Computed values

With HSE06, we obtain for the sulfur-sulfur pair (S_P–S_P) in GaP (charge +1, spin 1/2, about C2v symmetry, nucleus: P with 4 Ga at 2.35 to 2.36 Å, 9.75 Å from the atom with the most spin, mean of 2 alike) (remark: this charge is never the stable one) a net spin on the atom (in its Voronoi cell) of 0.006 electrons, a net s spin on the atom (in its PAW sphere) of 0.001 electrons and a net p spin on the atom (in its PAW sphere) of 0.001 electrons. Calculations on the reaction O-H* + AsCl3 → O-AsCl2* + HCl (first ligand exchange) on α-cristobalite SiO2(101) with 4.9 single silanols per nm² (1.63 nm² cell) with r2SCAN+rVV10 yield a highest occupied level of the slab (after the step, with any gaseous product gone, relative to vacuum) of -7.87 eV, a lowest unoccupied level of the slab (after the step, with any gaseous product gone, relative to vacuum) of -2.49 eV and a change in the cell's outward dipole (after the step, with any gaseous product gone, from the surface before the step) of 0.22 e Å. With harmonic transition-state theory on rev-vdW-DF2, we obtain for the reaction SiCl4* → SiCl3* + Cl* on Si-terminated tetragonal MoSi2(112) precovered with 2.4 (CH3)3CN per nm² (1.65 nm² cell) (remark: this method missed its lab check on clean surfaces' barriers; the barrier may be too high, as the path starts above the reactants' lowest state; the surface itself rearranges; the layer rearranges into a higher form than its reference, and a lower one may exist; the barrier may be too low, as DFT didn't follow the whole path; may be too fast, as any rise to the separated fragments isn't counted) a log10 of the forward rate constant in s⁻¹ (200 °C) of -4.0, a log10 of the forward rate constant in s⁻¹ (300 °C) of -0.9, a log10 of the forward rate constant in s⁻¹ (400 °C) of 1.2 and a log10 of the reaction probability per collision from the gas (300 °C, if the layer doesn't block it) of -13.5. Calculations on an O vacancy holding one H in amorphous In-Sn-Zn oxide (In:Sn:Zn = 3:1:2) (mean over sites) with HISS (remark: a learned potential made the glass; not checked against measurements; only 6 of 12 sites gave a value; in r2SCAN it would probably ionise first at some sites) yield a lowest single-hop barrier (charge +1, H moves among the metals) of 1.39 eV. With rev-vdW-DF2 on r2SCAN+rVV10 geometries, we obtain for one CO2 molecule in amorphous GeSe2 (at one cell's bottleneck, centred 2.62 Å from the nearest atom of the undisturbed glass, closest contact O to Se 2.85 Å) (remark: not checked against measurements; a learned potential made the glass; the top is approximate, as no saddle converged) a barrier to permeation (highest point of the easiest path through the glass, relative to the free gas) of 0.16 eV and a barrier to diffusion (highest point of the easiest path through the glass, relative to the lowest site) of 0.50 eV. With HISS, we obtain for a Ge dangling bond (backed by two Ge and one O) near the interface of GeO2 on Ge(001) (0.9 Å into the Ge from interface 1, total charge 0, reaction: among the atoms of Ge-Cl + H2O, a step that breaks Ge-Cl and O-H and forms Ge-O, Ge-Cl, Ge-O and O-H) (remark: one path at one site in one model; a more direct path may be much lower; may include a change elsewhere in the stack; not checked against measurements) an energy of the transition state relative to the neutral passivated site alone and H2O in the gas of 0.70 eV. Calculations on the reaction Ga* + F* + Htfac(g) → Ga(tfac)* + HF(g) (tfac = trifluoroacetylacetonate) at a top Ga atom (originally bonded to 5 F) on GaF3(01-12) (5-fold-coordinated site) (2.01 nm^2 surface supercell) with rev-vdW-DF2//r2SCAN+rVV10 (remark: not checked against measurements) yield a reaction energy of the ligand's uptake of -0.81 eV. Calculations on OH_ad on the rhodium (211) facet already bearing Cp ligands at a surface density of 1.7 nm⁻² (cell cross-section 1.78 nm^2) with optB88-vdW//rev-vdW-DF2 (remark: the same calculation in rev-vdW-DF2 missed its lab check on clean surfaces; the search may have missed a lower arrangement of the layer) yield a formation energy (against H2O(g) and H2(g)) of -0.59 eV. Calculations on an O atom (neighbours Ga at 1.87 Å (which has 4 O), Zn at 2.06 Å (5 O), In at 2.08 Å (5 O), Zn at 2.31 Å (5 O)) in amorphous In-Ga-Zn oxide (In:Ga:Zn = 1:1:2) (defect-free, quenched sample 8, 1 eV broadening, energy scale calibrated to ZnO's measured peak) with LAK with a full core hole on r2SCAN geometries (remark: not checked against measurements; a learned potential made the glass) yield a peak cross-section of the O K-edge absorption (1st of 3 peaks) of 0.84 Mb, a peak cross-section of the O K-edge absorption (2nd of 3 peaks) of 0.88 Mb and a peak cross-section of the O K-edge absorption (3rd of 3 peaks) of 0.36 Mb. With HSE06 on r2SCAN geometries, we obtain for an O atom (bonded to 4 Ga at 1.97 to 2.06 Å) in amorphous In-Ga oxide (In:Ga = 1:2) (defect-free, quenched sample 5) (remark: such values missed their lab check; a learned potential made the glass) a quadrupole coupling C_Q of ¹⁷O of 2.28 MHz. With r2SCAN on HSE06 geometries, we obtain for Co on La's site in hexagonal La2O3 (space group P-3m1) (charge -1, spin 3/2, about C3v symmetry, nucleus: La with 8 O at 2.35 to 3.24 Å, 5.32 Å from the atom with the most spin) (remark: hardly checked against measurements for such a metal; the isotropic part lacks core polarization) an isotropic ¹³⁹La hyperfine coupling a of 1.52 MHz and an axial ¹³⁹La hyperfine coupling b (A∥ = a + 2b) of 0.42 MHz. With HSE06, we obtain for C on O's site next to N on O's site in HfZrO4 (space group Pc) (polar orthorhombic phase, Hf and Zr in alternate (001) planes, charge 0, spin 1/2, on the O site with 2 Hf and 2 Zr at a mean 2.19 Å and the O site with 2 Hf and 2 Zr at a mean 2.19 Å, about C1 symmetry, nucleus: Hf with 6 O at 2.02 to 2.26 Å and 1 N at 2.56 Å, 3.6 Å from the atom with the most spin) (remark: the isotropic part lacks core polarization) an isotropic ¹⁷⁷Hf hyperfine coupling a of 29.1 MHz and an axial ¹⁷⁷Hf hyperfine coupling b (A∥ = a + 2b) of 2.73 MHz. Calculations on (Sr, W) co-doped monoclinic ZrO2 (P21/c) with 6.25% Sr and 6.25% W on the cation sites (fully relaxed Zr28Sr2W2O64 supercell, one special quasi-random structure) with r2SCAN+rVV10 yield a mean Bader charge of Sr of 1.58 e, a mean Bader charge of Zr of 2.68 e, a mean Bader charge of W of 3.13 e and a mean Bader charge of O of -1.32 e. With HSE06, we obtain for B interstitial within a freestanding 1T-HfS2 monolayer (remark: the same atoms are lower as another defect; such values missed their lab check) a transition level above valence band (+2/+1) of 0.79 eV, a transition level below conduction band (+2/+1) of 1.39 eV and a transition level relative to the vacuum level (+2/+1) of -6.26 eV. Calculations on the gas-phase protolysis Ti(NH2)CpCl2 + NH3 → Ti(NH2)2CpCl + HCl with PW6B95-D3(BJ)//ωB97X-D3(BJ) (remark: the same calculation in ωB97M-V missed its lab check on transition metals' reaction enthalpies) yield a reaction enthalpy at 298 K of 95.8 kJ/mol. With RPBE//rev-vdW-DF2, we obtain for SiH3N(CH3)2 adsorbed on the Si-terminated Mo3Si(110) surface pre-covered by 16.3 O nm⁻² (cell cross-section 1.35 nm^2) (remark: the same calculation in rev-vdW-DF2 missed its lab check on clean surfaces; the surface itself rearranges; the layer rearranges into a lower form than its reference; it may split as it lands; the search may have missed a lower arrangement of the layer; may include a further rebuilding of the surface) an adsorption energy (negative if bound) of -0.93 eV.